DFT results

With r2SCAN+rVV10, we obtain for the reaction ZnBr* + F* + SiBr4(g) → ZnBr2* + SiFBr3(g) at a top Zn atom (originally bonded to 4 F and 1 O) on fluorinated wz-ZnO(10-10), 11.9 F nm⁻² (cell area 1.34 nm²) (remark: not checked against measurements; a state may be metastable; the surface is metastable, as it has a lower form) a reaction energy of the ligand's uptake of -1.08 eV.
With RPBE//r2SCAN+rVV10, we obtain for the reaction AlI* + F* + SiI4(g) → AlI2* + SiFI3(g) at a top Al atom (originally bonded to 5 F) on α-AlF3(01-12) at its fivefold-coordinated site (cell area 1.92 nm²) (remark: not checked against measurements; a state may be metastable) a reaction energy of the ligand's uptake of 0.98 eV.
Calculations on the reaction InH* + F* + H2(g) → InH2* + HF(g) at a top In atom (originally bonded to 3 O and 3 F) on fluorinated (111) facet of bixbyite In2O3 carrying 3.4 F per square nanometre (cell area 1.78 nm²) with rev-vdW-DF2//r2SCAN+rVV10 (remark: not checked against measurements; a state may be metastable) yield a reaction energy of the ligand's uptake of 1.47 eV.
With rev-vdW-DF2//r2SCAN+rVV10, we obtain for the reaction HfCl3* + F* + SiCl4(g) → HfCl4* + SiFCl3(g) at a top Hf atom (originally bonded to 5 F and 1 O) on amorphous HfO2 with 6.7 F per nm² (1.19 nm² cell) (remark: not checked against measurements; a state may be metastable; one patch of a glass that a learned potential made; the surface is metastable, as it has a lower form) a reaction energy of the ligand's uptake of -0.26 eV.
With RPBE//r2SCAN+rVV10, we obtain for the reaction Mg(CO)* + CO(g) → Mg(CO)2* at a top Mg atom (originally bonded to 5 F) on MgF2(110) slab (cell area 1.58 nm²) (remark: not checked against measurements; a state may be metastable) a reaction energy of the ligand's uptake of 1.77 eV.
With rev-vdW-DF2//r2SCAN+rVV10, we obtain for the reaction Zr(Me2amd)* + F* + H(Me2amd)(g) → Zr(Me2amd)2* + HF(g) (Me2amd = N,N'-dimethylacetamidinate) at a top Zr atom (originally bonded to already come out onto the surface, 6.4 Å from its site, and has 6 F) on fluorinated monoclinic ZrO2(-111) surface at a F coverage of 18.0 nm⁻² (after surface restructuring, in a cell of 1.33 nm²) (remark: not checked against measurements; includes a rearrangement of the surface; the surface has many rebuilt forms, and lower ones may exist; the surface is metastable, as it has a lower form) a reaction energy of the ligand's uptake of -0.14 eV.
With r2SCAN+rVV10, we obtain for the reaction Hf(acac)2* + F* + Hacac(g) → Hf(acac)3* + HF(g) at a top Hf atom (originally bonded to 6 F) on amorphous HfF4 model (cell area 1.39 nm²) (remark: not checked against measurements; a state may be metastable; crowded by its periodic images; includes a rearrangement of the surface; one site of one small amorphous model) a reaction energy of the ligand's uptake of 0.42 eV.
Calculations on the reaction YCl2* + F* + SiCl4(g) → YCl3* + SiFCl3(g) at a top Y atom (originally bonded to 3 O and 3 F) on fluorinated (111) facet of bixbyite Y2O3 carrying 3.1 F per square nanometre (cell area 1.94 nm²) with r2SCAN+rVV10 (remark: not checked against measurements; a state may be metastable) yield a reaction energy of the ligand's uptake of -0.43 eV.